Calculated properties

Formula, Case, Method, Remark, Result
fluorinated (-111) facet of m-HfO2 (θ_F = 18.3 nm⁻²), "surface Hf atom (bonded to 3 O and 4 F, and to O of the adsorbate; 2.1 Å below the adsorbate-free surface's top heavy atom) beside intact adsorbed H2O2, adsorption density 0.76 nm⁻²", HSE06 ΔSCF on r2SCAN+rVV10 geometries, "its lab check passed, but had no case like this; the surface is metastable, as it has a lower form; a bond of the surface opens; less sure for a transition metal in a compound", core-level Hf 4f7/2 binding-energy shift (relative to the substrate's own line) 1.03 eV
OH-terminated m-ZrO2(-111) (4.5 bridging OH nm⁻²), "Hf atom (bonded to 6 C and 2 Cl, and to 2 O of the surface) of intact adsorbed HfCp2Cl2, adsorption density 0.75 nm⁻²", HSE06 ΔSCF on r2SCAN+rVV10 geometries, "not checked against measurements; partly dissociated, with a bond stretched by over 18%; at best metastable, as a reacted form is lower; a bond of the surface opens; less sure for a transition metal in a compound", core-level Hf 4f7/2 binding-energy shift (relative to Hf bonded to 2 Cl and 10 C in gaseous HfCp2Cl2) -0.90 eV
"bare Si0.5Ge0.5(100), with buckled dimers (p(2×2))", "Hf atom (bonded to 4 Cl, and to 2 Ge of the surface) of intact adsorbed HfCl4, coverage 0.82 per nm²", HSE06 ΔSCF on r2SCAN+rVV10 geometries, "not checked against measurements; one random arrangement of the alloy; less sure, as electrons probably drifted into a level that the hole pulls down; less sure for a transition metal in a compound", core-level Hf 4f7/2 binding-energy shift (relative to Hf bonded to 4 Cl in gaseous HfCl4) -2.16 eV
(101)-oriented α-cristobalite SiO2 with surface concentrations of 2.4 × 10¹⁴ OSi(CH3)3/cm² and 2.4 × 10¹⁴ OH/cm², "Hf atom (in a molecule with no bond to the surface; bonded to 4 N) of intact adsorbed Hf(NEtMe)4, adsorption density 0.61 nm⁻²", PBEsol ΔSCF on r2SCAN+rVV10 geometries, not checked against measurements; one of several forms of this termination; less sure for a transition metal in a compound, core-level Hf 4f7/2 binding-energy shift (relative to Hf bonded to 4 N in gaseous Hf(NEtMe)4) -0.63 eV
"bare diamond(100), with symmetric dimers (2×1)", "Hf atom (bonded to 4 Cl, and to C of the surface) of intact adsorbed HfCl4, adsorption density 0.99 nm⁻²", r2SCAN ΔSCF on r2SCAN+rVV10 geometries, "not checked against measurements; a lower magnetic state wasn't used; less sure, as electrons probably drifted into a level that the hole pulls down; less sure for a transition metal in a compound", core-level Hf 4f7/2 binding-energy shift (relative to Hf bonded to 4 Cl in gaseous HfCl4) -1.74 eV; final-state (screening) part of the Hf 4f7/2 shift (relative to Hf bonded to 4 Cl in gaseous HfCl4) -1.61 eV